Computed values

crystal & system & theory & remark & result \\
\hline
atomic Si adsorbed on Mo(110) precovered with 12.5 C per nm² & 1.12 nm² cell & r2SCAN+rVV10//rev-vdW-DF2 & the same calculation in rev-vdW-DF2 missed its lab check on clean surfaces; the surface itself rearranges; the layer rearranges into a lower form than its reference; the layer has a lower arrangement that the search missed; may include a further rebuilding of the surface & formation energy relative to SiH$_4$(g) and H$_2$(g) -1.96 eV; shift in adsorption energy vs. the clean surface (positive if weaker) -0.76 eV \\
CH$_2$C(C)CH$_2$ adsorbed on the Ru (0001) facet & - & r2SCAN+rVV10//rev-vdW-DF2 & the same calculation in rev-vdW-DF2 missed its lab check & formation energy relative to CH$_4$(g) and H$_2$(g) 3.51 eV \\
interstitial H in amorphous InGaZnO4 (cooled at 3 K/ps) & mean over sites, Fermi level at the conduction band minimum, against ½H2 & DD-PBE0 & a learned potential made the glass; not checked against measurements; some of its traps are shallow in r2SCAN, and may ionise in a larger cell & formation energy of the defect in the -1 charge state 0.47 eV \\